DFT results

| compound | space group | system | theory | remark | result |
|---|---|---|---|---|---|
| monoclinic Ba3Pd2Zn4 | C2/m, monoclinic | substitutional magnesium impurity at the zinc site (MgZn) (next to 1 Pd and 2 Zn), 1 in 12 | BLYP | - | mean density of states in a window of roughly ±0.4 eV centred on EF 0.601 states/eV per atom |
| tetragonal CaY3Si8 | P-4m2, tetragonal | neutral silicon vacancy (VSi) (site 2 of 4), 48-atom cell | r2SCAN | - | mean density of states in a window of roughly ±0.4 eV centred on EF 0.321 states/eV per atom |
| tetragonal Mg2Ru2Sn | P4/mbm, tetragonal | (1 0 0) surface, 9.9 Å film | PBEsol | - | work function 3.92 eV |
| γ-brass Cu9Al4 | - | neutral copper vacancy (VCu) (site 4 of 6), 52-atom cell, Al-rich | HSE06 | doubtful: it includes the strain energy of another functional's geometry | formation energy E_f 0.51 eV |
| MoPt3 | P63/mmc | - | HSE06 | - | K0 297 GPa |
| YScInAl | F-43m | (110) surface, 12.5 Å film | r2SCAN | - | work function 3.68 eV |
| triclinic CdVO3 | P-1, triclinic | - | r2SCAN+D3(BJ) | doubtful | K0 55 GPa |
| monoclinic Fe3Pt2Pd | P2/m, monoclinic | - | mTASK | - | theoretical VBM–CBM gap 0.00 eV |